Relaxed structures from a DFT study of a Ga vacancy near the interface of pseudomorphic Al0.5Ga0.5N on GaN(0001)

They can include metastable forms and reference structures, such as a clean host or a free molecule. Learned potentials proposed many of the starting structures, and made any amorphous part.

A periodic cell (Al80Ga239N320, charge -1, net moment 2 μB), relaxed in HSE06:
639
Lattice="12.7344 11.0283 0 -12.7344 11.0283 0 0 0 25.6158" pbc="T T T"
N -0.001 1.838 0.716
N -4.777 4.595 0.682
N -1.591 4.598 0.721
N 1.59 4.596 0.673
N 4.78 4.598 0.711
N -6.368 7.352 0.682
N -3.181 7.354 0.726
N -0.004 7.354 0.675
N 3.186 7.358 0.712
N 6.367 7.353 0.673
N -11.141 10.109 0.721
N -7.96 10.106 0.676
N -4.772 10.111 0.724
N -1.593 10.11 0.681
N 1.594 10.112 0.724
N 4.774 10.11 0.679
N 7.961 10.111 0.725
N 11.14 10.108 0.681
N -9.552 12.865 0.673
N -6.362 12.867 0.712
N -3.185 12.866 0.679
N 0.003 12.869 0.726
N 3.182 12.867 0.681
N 6.369 12.869 0.726
N 9.548 12.866 0.681
N -4.775 15.624 0.673
N -1.59 15.625 0.725
N 1.59 15.624 0.682
N 4.777 15.626 0.727
N -3.183 18.382 0.725
N -0.003 18.38 0.681
N 3.185 18.383 0.727
Ga -3.188 3.674 1.336
Ga 0.004 3.678 1.338
Ga 3.186 3.678 1.323
Ga -4.779 6.432 1.336
Ga -1.584 6.437 1.35
Ga 1.59 6.437 1.324
Ga 4.781 6.438 1.345
Ga -6.371 9.189 1.336
Ga -0.004 9.188 1.336
Ga 3.19 9.193 1.349
Ga 6.362 9.185 1.338
Ga -7.958 11.945 1.324
Ga -1.597 11.946 1.336
Ga 4.771 11.944 1.336
Ga 7.964 11.95 1.35
Ga 11.137 11.945 1.335
Ga -11.139 11.951 1.338
Ga -4.77 11.953 1.349
Ga 1.597 11.951 1.35
Ga -6.361 14.708 1.345
Ga -3.192 14.704 1.338
Ga 3.178 14.702 1.336
Ga 6.372 14.708 1.35
Ga -4.784 17.457 1.339
Ga 1.586 17.46 1.337
Ga -0.005 20.217 1.336
Ga -9.545 9.196 1.35
Ga -3.178 9.195 1.35
Ga 9.554 9.192 1.35
Ga 0.004 14.709 1.35
Ga -1.589 17.465 1.351
Ga 4.781 17.466 1.35
N -3.184 3.676 3.296
N 0 3.674 3.289
N 3.189 3.68 3.28
N -4.775 6.434 3.297
N -1.586 6.434 3.305
N 1.593 6.439 3.278
N 4.773 6.444 3.281
N -9.548 9.196 3.305
N -6.368 9.191 3.296
N -3.18 9.191 3.304
N 0 9.19 3.295
N 3.186 9.195 3.301
N 6.366 9.191 3.294
N 9.551 9.191 3.304
N -11.145 11.95 3.289
N -7.953 11.946 3.278
N -4.77 11.947 3.301
N -1.592 11.947 3.295
N 4.774 11.949 3.296
N 11.14 11.947 3.296
N 1.594 11.95 3.304
N 7.961 11.95 3.304
N -6.359 14.698 3.281
N -3.185 14.704 3.294
N 0.003 14.707 3.304
N 3.182 14.706 3.296
N 6.369 14.708 3.304
N -4.781 17.459 3.295
N -1.591 17.463 3.304
N 1.59 17.463 3.297
N 4.777 17.466 3.305
N -0.002 20.219 3.296
Ga 0.001 1.839 3.929
Ga -4.773 4.597 3.936
Ga -1.587 4.593 3.934
Ga 1.611 4.593 3.89
Ga 3.19 7.349 3.932
Ga 6.358 7.346 3.947
Ga -6.365 7.356 3.937
Ga -3.18 7.352 3.935
Ga 0.009 7.351 3.938
Ga -11.144 10.116 3.934
Ga -7.956 10.119 3.938
Ga -4.775 10.112 3.935
Ga -1.589 10.111 3.937
Ga 1.594 10.109 3.934
Ga 4.778 10.109 3.936
Ga 7.955 10.107 3.935
Ga 11.141 10.109 3.937
Ga -9.544 12.884 3.889
Ga -6.367 12.874 3.932
Ga -3.183 12.87 3.936
Ga 0 12.867 3.933
Ga 3.185 12.868 3.936
Ga 6.366 12.867 3.933
Ga 9.551 12.868 3.937
Ga -4.786 15.619 3.947
Ga -1.596 15.623 3.935
Ga 1.592 15.626 3.937
Ga 4.775 15.625 3.933
Ga -3.192 18.376 3.936
Ga -0.002 18.382 3.937
Ga 3.182 18.385 3.934
Ga 4.787 4.602 3.978
N 1.375 4.717 5.805
N 4.87 4.65 5.837
N -9.554 12.616 5.805
N -0.011 1.833 5.892
N -4.779 4.597 5.894
N -1.603 4.593 5.894
N -6.365 7.351 5.894
N -3.181 7.351 5.894
N 0 7.362 5.896
N 3.189 7.364 5.887
N 6.372 7.377 5.897
N -11.152 10.101 5.894
N -7.951 10.105 5.896
N -4.772 10.109 5.893
N -1.59 10.112 5.894
N 1.594 10.113 5.893
N 4.777 10.118 5.893
N 7.961 10.118 5.893
N 11.139 10.107 5.895
N -6.355 12.865 5.887
N -3.176 12.865 5.893
N 0.003 12.867 5.893
N 3.184 12.87 5.894
N 6.366 12.871 5.893
N 9.548 12.869 5.894
N -4.752 15.616 5.896
N -1.584 15.622 5.893
N 1.595 15.626 5.894
N 4.774 15.626 5.892
N -3.185 18.38 5.893
N -0.002 18.377 5.894
N 3.183 18.384 5.893
Ga -3.191 3.677 6.531
Ga -4.773 6.434 6.528
Ga -1.586 6.433 6.529
Ga 4.77 6.381 6.516
Ga -9.55 9.196 6.529
Ga -6.361 9.189 6.529
Ga -3.182 9.191 6.528
Ga 0.002 9.197 6.529
Ga 3.191 9.19 6.528
Ga 6.368 9.191 6.529
Ga 9.544 9.186 6.527
Ga -1.59 11.95 6.528
Ga 1.593 11.948 6.527
Ga 4.776 11.95 6.527
Ga 7.956 11.949 6.528
Ga 11.132 11.941 6.532
Ga -4.772 11.955 6.528
Ga -6.415 14.727 6.516
Ga -3.183 14.706 6.529
Ga 0.002 14.705 6.527
Ga 3.184 14.707 6.527
Ga 6.364 14.706 6.528
Ga -4.79 17.453 6.518
Ga -1.598 17.458 6.526
Ga 1.592 17.464 6.527
Ga 4.775 17.464 6.527
Ga -0.007 20.211 6.53
Ga -0.029 3.646 6.564
Ga 1.618 6.471 6.556
Ga -11.184 11.937 6.564
Ga -7.913 11.951 6.556
N -3.189 3.677 8.488
N -0.017 3.671 8.501
N -4.776 6.433 8.486
N -1.594 6.434 8.49
N 1.588 6.439 8.495
N 4.774 6.436 8.486
N -9.553 9.189 8.489
N -6.367 9.188 8.487
N -3.185 9.19 8.488
N -0.002 9.192 8.487
N 3.182 9.191 8.489
N 6.367 9.194 8.488
N 9.548 9.189 8.488
N -11.156 11.936 8.501
N -7.957 11.942 8.495
N -4.776 11.946 8.489
N -1.592 11.948 8.486
N 1.591 11.948 8.488
N 4.774 11.949 8.486
N 7.956 11.949 8.489
N 11.138 11.946 8.489
N -6.366 14.702 8.486
N -3.181 14.703 8.488
N 0 14.704 8.488
N 3.183 14.705 8.486
N 6.364 14.705 8.488
N -4.777 17.461 8.482
N -1.594 17.46 8.487
N 1.591 17.461 8.486
N 4.774 17.462 8.488
N -0.004 20.214 8.488
N 3.159 3.663 8.609
Ga -0.002 1.837 9.136
Ga -4.777 4.596 9.12
Ga -1.596 4.596 9.128
Ga 1.621 4.574 9.104
Ga 4.726 4.567 9.069
Ga 3.19 7.342 9.121
Ga 6.358 7.344 9.109
Ga -6.367 7.354 9.119
Ga -3.185 7.352 9.121
Ga 0.003 7.351 9.122
Ga -11.146 10.106 9.128
Ga -7.96 10.114 9.122
Ga -4.778 10.112 9.12
Ga -1.591 10.111 9.118
Ga 1.592 10.106 9.12
Ga 4.776 10.107 9.117
Ga 7.954 10.107 9.12
Ga 11.14 10.107 9.119
Ga -9.555 12.903 9.104
Ga -6.373 12.878 9.121
Ga -3.186 12.868 9.117
Ga -0.002 12.866 9.12
Ga 3.183 12.867 9.118
Ga 6.364 12.866 9.121
Ga 9.549 12.867 9.12
Ga -4.788 15.62 9.109
Ga -1.597 15.621 9.12
Ga 1.591 15.624 9.118
Ga 4.772 15.624 9.121
Ga -3.193 18.376 9.116
Ga -0.004 18.378 9.118
Ga 3.181 18.381 9.121
N -0.008 1.834 11.093
N -4.778 4.596 11.078
N -1.604 4.594 11.088
N 1.568 4.608 11.097
N 4.783 4.6 11.086
N -6.367 7.351 11.077
N -3.189 7.351 11.083
N -0.004 7.359 11.08
N 3.178 7.353 11.086
N 6.369 7.357 11.075
N -11.151 10.1 11.087
N -7.957 10.103 11.08
N -4.779 10.107 11.083
N -1.592 10.112 11.077
N 1.587 10.109 11.082
N 4.775 10.112 11.077
N 7.955 10.109 11.083
N 11.141 10.109 11.078
N -9.552 12.841 11.097
N -6.371 12.862 11.086
N -3.182 12.866 11.077
N -0.004 12.865 11.082
N 3.184 12.868 11.076
N 6.362 12.866 11.082
N 9.549 12.867 11.079
N -4.771 15.624 11.075
N -1.594 15.621 11.082
N 1.593 15.624 11.076
N 4.77 15.622 11.082
N -3.188 18.378 11.08
N -0.001 18.378 11.077
N 3.179 18.377 11.082
Ga -3.19 3.674 11.72
Ga -0.001 3.681 11.713
Ga 3.179 3.674 11.67
Ga -4.779 6.431 11.718
Ga -1.591 6.435 11.708
Ga 1.586 6.43 11.719
Ga 4.777 6.426 11.699
Ga -9.551 9.191 11.708
Ga -6.371 9.188 11.718
Ga -3.184 9.192 11.706
Ga -0.005 9.19 11.718
Ga 3.184 9.188 11.706
Ga 6.362 9.186 11.714
Ga 9.549 9.189 11.706
Ga -11.14 11.945 11.712
Ga -7.966 11.944 11.719
Ga -4.778 11.95 11.706
Ga -1.597 11.947 11.717
Ga 1.592 11.948 11.706
Ga 4.771 11.945 11.717
Ga 7.958 11.947 11.707
Ga 11.137 11.945 11.721
Ga -6.374 14.711 11.699
Ga -3.191 14.704 11.714
Ga -0.001 14.705 11.706
Ga 3.179 14.703 11.718
Ga 6.366 14.705 11.707
Ga -4.783 17.458 11.711
Ga -1.594 17.461 11.705
Ga 1.587 17.46 11.717
Ga 4.775 17.462 11.707
Ga -0.006 20.214 11.719
N -3.218 3.658 13.689
N 0.022 3.691 13.671
N 3.15 3.657 13.674
N -4.808 6.415 13.687
N 1.558 6.421 13.693
N -1.564 6.451 13.665
N 4.804 6.454 13.664
N -9.522 9.206 13.665
N -6.398 9.171 13.688
N -3.154 9.208 13.663
N -0.032 9.175 13.688
N 3.212 9.211 13.663
N 6.335 9.174 13.686
N 9.579 9.207 13.663
N -7.987 11.925 13.693
N -1.623 11.93 13.687
N 4.743 11.931 13.687
N 11.107 11.928 13.69
N -11.119 11.96 13.671
N -4.744 11.963 13.663
N 1.621 11.966 13.663
N 7.987 11.965 13.664
N -6.335 14.72 13.664
N -3.214 14.686 13.686
N 0.03 14.722 13.663
N 3.152 14.687 13.687
N 6.395 14.722 13.664
N -4.807 17.444 13.685
N 1.56 17.443 13.687
N -1.563 17.478 13.662
N 4.804 17.478 13.663
N -0.034 20.198 13.689
Ga -0.001 1.838 14.281
Al -4.779 4.594 14.267
Ga -1.592 4.596 14.281
Al 1.592 4.592 14.254
Ga 4.771 4.593 14.264
Al -6.37 7.351 14.267
Ga -3.183 7.354 14.279
Al -0.002 7.352 14.267
Ga 3.185 7.353 14.276
Al 6.363 7.35 14.262
Ga -11.143 10.11 14.28
Al -7.961 10.109 14.267
Ga -4.775 10.111 14.278
Al -1.595 10.109 14.266
Ga 1.593 10.111 14.278
Al 4.773 10.108 14.264
Ga 7.959 10.11 14.278
Al 11.138 10.107 14.267
Al -9.554 12.869 14.254
Ga -6.366 12.868 14.276
Al -3.187 12.866 14.264
Ga 0.001 12.868 14.278
Al 3.181 12.866 14.266
Ga 6.367 12.868 14.279
Al 9.547 12.865 14.267
Al -4.78 15.622 14.262
Ga -1.592 15.624 14.277
Al 1.589 15.623 14.266
Ga 4.776 15.625 14.28
Ga -3.185 18.38 14.277
Al -0.004 18.379 14.266
Ga 3.184 18.382 14.28
N 0.026 1.854 16.241
N -4.81 4.577 16.164
N -1.567 4.613 16.241
N 1.558 4.577 16.159
N 4.803 4.612 16.232
N -6.401 7.333 16.164
N -0.036 7.335 16.165
N 6.335 7.335 16.162
N -3.157 7.369 16.239
N 3.211 7.37 16.238
N -11.116 10.123 16.241
N -7.993 10.088 16.165
N -4.748 10.125 16.238
N -1.626 10.091 16.163
N 1.619 10.127 16.238
N 4.742 10.092 16.163
N 7.987 10.126 16.238
N 11.109 10.09 16.164
N -9.585 12.847 16.159
N -3.217 12.848 16.162
N 3.15 12.848 16.163
N 9.516 12.848 16.165
N -6.339 12.882 16.238
N 0.028 12.883 16.238
N 6.394 12.883 16.239
N -4.808 15.605 16.162
N -1.564 15.64 16.238
N 1.558 15.604 16.163
N 4.803 15.64 16.239
N -3.156 18.397 16.237
N -0.034 18.361 16.163
N 3.211 18.396 16.239
Ga -3.194 3.671 16.806
Al 0.005 3.68 16.797
Ga 3.174 3.671 16.797
Ga -4.786 6.428 16.806
Al -1.588 6.437 16.801
Ga 1.582 6.427 16.799
Al 4.779 6.435 16.794
Al -9.547 9.193 16.801
Ga -6.378 9.185 16.805
Al -3.18 9.194 16.8
Ga -0.01 9.185 16.804
Al 3.188 9.193 16.799
Ga 6.357 9.185 16.803
Al 9.554 9.193 16.8
Ga -7.97 11.943 16.8
Ga -1.602 11.943 16.804
Ga 4.765 11.942 16.805
Ga 11.132 11.942 16.805
Al -11.138 11.951 16.797
Al -4.772 11.951 16.799
Al 1.596 11.951 16.8
Al 7.963 11.95 16.801
Al -6.365 14.708 16.794
Ga -3.194 14.699 16.803
Al 0.004 14.708 16.8
Ga 3.173 14.699 16.806
Al 6.371 14.707 16.802
Ga -4.786 17.456 16.802
Al -1.588 17.464 16.8
Ga 1.581 17.456 16.805
Al 4.779 17.464 16.802
Ga -0.011 20.213 16.805
N 0.033 3.696 18.694
N -1.559 6.454 18.696
N 4.809 6.454 18.691
N -9.518 9.209 18.696
N -3.15 9.21 18.696
N 3.217 9.212 18.695
N 9.584 9.21 18.695
N -11.109 11.967 18.694
N -4.741 11.967 18.695
N 1.625 11.968 18.696
N 7.991 11.967 18.696
N -6.334 14.725 18.691
N 0.034 14.725 18.696
N 6.4 14.725 18.697
N -1.558 17.481 18.695
N 4.809 17.481 18.697
N -3.217 3.658 18.766
N 3.151 3.658 18.76
N -4.808 6.415 18.766
N 1.559 6.416 18.762
N -6.399 9.172 18.765
N -0.032 9.173 18.765
N 6.335 9.173 18.763
N -7.991 11.929 18.762
N -1.624 11.93 18.764
N 4.743 11.93 18.765
N 11.109 11.929 18.766
N -3.215 14.686 18.763
N 3.151 14.687 18.766
N -4.807 17.444 18.762
N 1.559 17.443 18.765
N -0.033 20.2 18.765
Ga 0.008 1.843 19.33
Al -4.782 4.592 19.334
Ga -1.584 4.6 19.332
Al 1.586 4.592 19.328
Ga 4.782 4.6 19.327
Al -6.374 7.349 19.333
Al -0.006 7.349 19.33
Al 6.36 7.349 19.329
Ga -3.176 7.358 19.334
Ga 3.191 7.357 19.329
Ga -11.135 10.114 19.332
Al -7.965 10.107 19.331
Ga -4.768 10.115 19.332
Al -1.598 10.107 19.332
Ga 1.599 10.115 19.332
Al 4.769 10.107 19.331
Ga 7.966 10.114 19.333
Al 11.136 10.106 19.332
Al -9.557 12.864 19.328
Ga -6.36 12.872 19.329
Al -3.19 12.864 19.331
Ga 0.007 12.872 19.334
Al 3.177 12.864 19.333
Ga 6.374 12.871 19.334
Al 9.544 12.863 19.333
Al -4.782 15.62 19.329
Ga -1.585 15.628 19.333
Al 1.585 15.62 19.334
Ga 4.783 15.629 19.335
Ga -3.176 18.385 19.332
Al -0.007 18.377 19.333
Ga 3.191 18.385 19.334
N -4.811 4.576 21.226
N 1.556 4.576 21.221
N -6.403 7.332 21.226
N -0.036 7.333 21.223
N 6.332 7.333 21.221
N -7.994 10.089 21.224
N -1.627 10.09 21.225
N 4.74 10.091 21.224
N 11.107 10.089 21.225
N -9.586 12.846 21.221
N -3.218 12.847 21.223
N 3.148 12.847 21.226
N 9.515 12.847 21.225
N -4.81 15.604 21.221
N 1.557 15.604 21.226
N -0.035 18.36 21.226
N 0.029 1.856 21.293
N -1.562 4.613 21.294
N 4.806 4.613 21.289
N -3.154 7.371 21.295
N 3.214 7.371 21.29
N -11.113 10.127 21.293
N -4.745 10.127 21.294
N 1.622 10.129 21.294
N 7.989 10.128 21.294
N -6.337 12.884 21.291
N 0.03 12.885 21.295
N 6.397 12.885 21.296
N -1.561 15.642 21.294
N 4.805 15.641 21.296
N -3.153 18.399 21.293
N 3.214 18.398 21.295
Ga -3.194 3.671 21.863
Al 0.005 3.68 21.861
Ga 3.174 3.671 21.858
Ga -4.786 6.428 21.864
Al -1.587 6.437 21.863
Ga 1.582 6.428 21.859
Al 4.781 6.437 21.859
Al -9.546 9.194 21.863
Ga -6.377 9.185 21.863
Al -3.179 9.194 21.865
Ga -0.01 9.185 21.862
Al 3.189 9.195 21.862
Ga 6.357 9.185 21.862
Al 9.555 9.193 21.865
Ga -7.969 11.942 21.859
Ga -1.602 11.942 21.863
Ga 4.765 11.942 21.864
Ga 11.132 11.942 21.862
Al -11.137 11.951 21.861
Al -4.77 11.951 21.862
Al 1.597 11.951 21.865
Al 7.964 11.951 21.865
Al -6.362 14.708 21.859
Ga -3.194 14.699 21.862
Al 0.005 14.708 21.866
Ga 3.173 14.699 21.865
Al 6.372 14.708 21.866
Ga -4.786 17.456 21.86
Al -1.587 17.465 21.865
Ga 1.581 17.456 21.864
Al 4.78 17.465 21.866
Ga -0.011 20.213 21.863
N -3.218 3.657 23.821
N 0.034 3.697 23.755
N 3.15 3.657 23.814
N -4.809 6.415 23.823
N 1.557 6.415 23.816
N -1.557 6.455 23.757
N 4.812 6.456 23.751
N -9.516 9.21 23.757
N -6.4 9.171 23.82
N -3.148 9.211 23.759
N -0.034 9.173 23.82
N 3.219 9.214 23.755
N 6.333 9.172 23.819
N 9.585 9.211 23.759
N -7.992 11.927 23.816
N -1.625 11.929 23.821
N 4.741 11.929 23.822
N 11.107 11.928 23.819
N -11.108 11.967 23.755
N -4.738 11.967 23.755
N 1.627 11.969 23.76
N 7.994 11.968 23.76
N -6.33 14.726 23.752
N -3.217 14.685 23.819
N 0.035 14.726 23.76
N 3.15 14.686 23.823
N 6.402 14.726 23.761
N -4.809 17.443 23.816
N 1.558 17.443 23.823
N -1.557 17.482 23.759
N 4.811 17.483 23.761
N -0.035 20.199 23.821
Ga 0.004 1.841 24.383
Al -4.779 4.594 24.399
Ga -1.587 4.6 24.387
Al 1.589 4.594 24.392
Ga 4.783 4.6 24.382
Al -6.37 7.351 24.399
Ga -3.177 7.356 24.39
Al -0.004 7.352 24.395
Ga 3.191 7.357 24.383
Al 6.364 7.351 24.395
Ga -11.137 10.112 24.387
Al -7.962 10.107 24.395
Ga -4.769 10.114 24.389
Al -1.595 10.108 24.398
Ga 1.598 10.113 24.389
Al 4.772 10.108 24.398
Ga 7.964 10.112 24.39
Al 11.138 10.107 24.398
Al -9.554 12.865 24.392
Ga -6.36 12.871 24.383
Al -3.187 12.866 24.398
Ga 0.005 12.871 24.39
Al 3.18 12.865 24.399
Ga 6.373 12.87 24.391
Al 9.547 12.865 24.398
Al -4.779 15.623 24.395
Ga -1.587 15.627 24.39
Al 1.588 15.622 24.4
Ga 4.781 15.628 24.391
Ga -3.18 18.383 24.391
Al -0.005 18.379 24.399
Ga 3.189 18.385 24.391
